{"formula": "hexagonal Al5Ni2", "sg": "P6_3/mmc", "case": "substitutional iron impurity at the nickel site (FeNi) (9-fold site), 1 in 8", "xc": "DFT-LDA", "remark": "doubtful: it includes the strain energy of another functional's geometry", "ΔE_sub [eV]": 0.1}